Calculated properties

Within r2SCAN on rescaled PBEsol geometries, a freestanding 0.96-nm-diameter nanowire oriented along the [100] direction of cobalt aluminide in No. 221 (18 atoms/cell, cell formula Al₉Co₉, 300 K, I ∥ wire axis) (remark: not checked against measurements) is found to have a ballistic conductance of 6.77 G₀, a G_ballistic/A of 0.732 ×10¹⁵ S/m², a (G_bal/A)/(G_bal/A)_bulk of 1.76, a σ/σ_bulk (same constant τ) of 1.48 and a majority-spin fraction of the ballistic conductance of 49 %.
Within PBE0-D3(BJ)//ωB97X-D3(BJ), cleavage of the LuH–H bond in gas-phase LuH₂ (remark: not checked against measurements) is found to have a dissociation energy at 0 K of 2.32 eV.
Within r2SCAN on HSE06 geometries, the P(Si)-V(N) associate in β-silicon nitride in No. 176 (charge -3, spin 1/2, on the N site with 3 Si at a mean 1.74 Å, about Cs symmetry, nucleus: Si with 4 N at 1.63 to 1.78 Å, 4.07 Å from the atom with the most spin) (remark: its atoms moved far from the named sites; the isotropic part lacks core polarization) is found to have a ²⁹Si Fermi contact term of -25.6 MHz and a ²⁹Si dipolar hyperfine coupling T (A∥ = a_iso + 2T) of -2.59 MHz.
Within r2SCAN+rVV10, a vacancy on the S site of free-standing puckered single-layer GeS is found to have a stable charge state at midgap Fermi level of 0.00 e.
Within RPBE//rev-vdW-DF2, BN(CH₃)₂* → N(CH₃)₂* + B* on Mo(321) is found to have an activation energy from the adsorbed reactant of 1.08 eV.
A S(O) center in magnesium oxide (charge q = 0, n_def = 1×10²⁰ cm⁻³) was studied in HSE06 (partly with r2SCAN force constants) + T-matrix and Boltzmann transport (remark: the same calculation in r2SCAN missed its lab check), where its lattice thermal conductivity κ_L at 200 K equals 65.9 W/(m·K), its lattice thermal conductivity κ_L at 400 K equals 32.7 W/(m·K) and its lattice thermal conductivity κ_L at 600 K equals 21.5 W/(m·K).
Within ωB97M-V/SMD//B3LYP-D4, the Al-O bond-breaking reaction in aqueous etching of Al silicate by the Cl⁻ ion (cluster model Al(OH)₂(H₂O)-OSi(OH)₃) (3 additional explicit water molecules, 1 M etchant, pathway in which the metal first binds the incoming group) (remark: this method missed its lab check; the metal has fewer neighbors than in many solids, so may react far more easily than its film; the metal may hold too few waters; ωB97M-V's barriers on metals are below measured ones; forms with a further bridge, which can be much lower, were left out) is found to have a contribution of the gas-phase electronic energy to Δ‡G at T = 25 °C of 50.2 kJ mol⁻¹, a ΔΔG‡_solv (continuum model, 25 °C) of 2.1 kJ mol⁻¹, a zero-point energy contribution to the Gibbs free energy of activation at 25 °C of 0.2 kJ mol⁻¹, a thermal enthalpy component of the free energy barrier at 25 °C of -1.8 kJ mol⁻¹ and a -TΔS term in the Gibbs free energy barrier at 25 °C of 4.7 kJ mol⁻¹.
Within TASK on r2SCAN geometries, R3m InGaZnO₄ with 11.1% of the Ga atoms replaced by Si (1.4×10²¹ cm⁻³) (crystal with separate Ga and Zn layers, neutral dopants in a periodic supercell, undoped r2SCAN lattice parameters, without SOC) (remark: the same calculation in HSE06 missed its lab check) is found to have a Burstein–Moss shift ΔE_BM (undoped host, rigid bands, same electron concentration) of 1.265 eV, a Drude effective mass of the dopant-free host with as many conduction electrons, modelled with rigid bands of 0.476 m_0 and a bare plasma energy for the same number of electrons in the rigid bands of the undoped host of 1.99 eV.
a single Al adatom at an A step (with a square microfacet), with Si in every second site of its edge, of Al(111) was studied in transition-state theory on r2SCAN+rVV10 (remark: this method missed its lab check on barriers; the adatom is metastable, as it's lower once it enters or rearranges the surface; the added element's arrangement is assumed), where its per-path rate constant for hopping along the foot of the step at 25 °C equals 15000 s⁻¹, its per-path rate constant for hopping along the foot of the step at 100 °C equals 820000 s⁻¹, its per-path rate constant for hopping along the foot of the step at 250 °C equals 8e+07 s⁻¹ and its per-path rate constant for hopping along the foot of the step at 400 °C equals 1e+09 s⁻¹.
Within DFT-PBEsol, the band of the bend of OH bonded to Si (the 2nd highest in wavenumber of 3 such; one mode per cell) at the reacting site after the step Mo(CO)6 → Mo(CO)5* + CO on α-cristobalite SiO2(101) with 4.9 single silanols per nm² (1.6 nm² cell) (remark: such values missed their lab check in r2SCAN+rVV10; the product may have lower forms) is found to have a harmonic frequency of 860 cm⁻¹.
An O atom (bonded to 3 Al at 1.79 to 1.81 Å; 2.5 Å from the defect's centre; 2.6 Å into the amorphous Al2O3 from the interface) at an O vacancy (charge +2; 3.3 Å into the amorphous Al2O3 from the interface) in a stack of overlayer of Al₂O₃ on (001)-oriented In₀.₅Ga₀.₅As terminated by cations was studied in HSE06 ΔSCF (remark: atoms' shifts narrowly missed their lab check; one small model of the interface; the alloy is an ordered stand-in), where its E_B − ⟨E_B⟩ for O 1s (average taken inside the amorphous Al₂O₃ without the defect) equals 1.31 eV.
the gas-phase reaction Ir(hfac)(C2H4)2 → Ir(C2H4)2 + hfac (hfac: hexafluoroacetylacetonato) was studied in ωB97M(2)//PBE0-D3(BJ) (remark: not checked against measurements), where its ΔH_diss(298 K) of the bond equals 418.4 kJ mol⁻¹.
The reaction MoCl5 → MoCl4* + Cl* at a full inhibitor layer of acetylacetone (enol) (bound by Hacac → C5H7O2* + H*; 2.6 per nm²) on bare TiSi₂(001) in the C54 phase (1.57 nm² supercell, gas pressure 10 Pa) was studied in transition-state theory on rev-vdW-DF2//r2SCAN+rVV10 (remark: not checked against measurements; an unconfirmed saddle; each molecule is taken to wait as the bound ion; its electronic state is in doubt; other bonds change too; the adsorbed precursor is ionized, so this holds only at about one per cell; the inhibitors move aside, over an unknown barrier; the product can fall back, so it assumes a further step that takes 1 s; the slab has a lower form; with estimated vibrations), where its log10 of the net turnover frequency in s⁻¹ at 250 °C, neglecting competing reactions equals 0.3, its log10 of the net turnover frequency in s⁻¹ at 400 °C, neglecting competing reactions equals 0.0 and its log10 of the net turnover frequency in s⁻¹ at 550 °C, neglecting competing reactions equals -2.0.
The band of the symmetric C-H stretch of CH3 bonded to Si (one mode per cell) at the reacting site after the step SiH3CH3(g) → SiH2CH3* + H* (at the two atoms of one dimer (bare Si and bare Ge)) on Si(001)-2×1 surface without adsorbates (supercell cross-section 2.4 nm²) was studied in rev-vdW-DF2 (remark: the product may have lower forms), where its bond length averaged over the stretching bonds equals 1.103 Å.
Within r2SCAN+rVV10, a free-standing HfO₂ slab (parent phase: tetragonal P42/nmc, orientation: (100), cation layers: 8) (Miller indices referred to a 3.6 × 3.6 × 5.2 Å cell, 1 NH₃ adsorbed per 37 Å² surface cell on each side) (remark: not checked against measurements; it may have no barrier to the lower form; sensitive to the arrangement of H; only metastable) is found to have an absolute vacuum-level difference between the two surfaces of 0.00 eV.
A Zn atom (bonded to 4 O; 1.99 Å from the defect) at an O vacancy (charge +2; the missing O was bonded to 1 In and 3 Zn; nearest metals Zn at 2.0 Å, Zn at 2.0 Å, Zn at 2.3 Å, In at 2.7 Å and In at 3.3 Å) in amorphous In-Zn mixed oxide with a molar In-to-Zn ratio of 2:1 was studied in DFT-r2SCAN (remark: such values missed their lab check; a learned potential made the glass), where its electric quadrupole interaction constant C_Q(⁶⁷Zn) equals -21.5 MHz and its quadrupolar asymmetry parameter η_Q equals 0.84.